Calculated properties

1. monoclinic Ta2NbMo8 (space group No. 12): r2SCAN N(E_F) 0.49 per eV per atom
2. tetragonal Zr8Ni3Ag (space group No. 123): r2SCAN N(E_F) 0.61 per eV per atom